| formula | symmetry | method | 2p-projected electron count per F site in the occupied bands | normalized first moment of the occupied F 2p projected density of states about the VBM [eV] |
|---|---|---|---|---|
| indium oxyfluoride | P41212, No. 92 | r2SCAN | 5.5 | -3.99 |